Computed values

| compound | symmetry | system | method | result |
|---|---|---|---|---|
| K₄Tc₂NCl₉ | No. 123 | - | r2SCAN | volume 27.1 Å³/atom |
| MgMnS₂ | No. 166 | - | r2SCAN+rVV10 | net moment 0.00 μB/atom |
| ZrS₂ | No. 62 | - | r2SCAN | volume 18.2 Å³/atom |
| YAsO3 | Pnma | - | r2SCAN | net moment 0.00 μB/atom |
| LuIr₂ | No. 194 | - | PBE | shear modulus 87 GPa; Young's modulus 229 GPa |
| Li₂Mn₂PN | No. 99 | - | r2SCAN+rVV10 | volume 12.9 Å³/atom |
| CuTaS₃ | No. 8 | without spin polarization | r2SCAN | density 5.54 g/cm³; cohesive energy 5.04 eV/atom |
| LiAlV4O6 | P2/m | - | r2SCAN+U | density 4.97 g/cm³ |